Computed values

According to DFT (PBEsol), the (11-20) surface plane of FeNiRh2 [P-6m2, No. 187] (film thickness 5.2 Å) (remark: doubtful) has a theoretical band gap of 0.0 eV.